First-principles data

When a dilute Cu solute in Ta3Al2C (space group No. 213) is calculated with r²SCAN (remark: it replaces Al), the heat of solution at saturation is 0.56 eV and the change of volume is -2.0 Å³ per solute atom.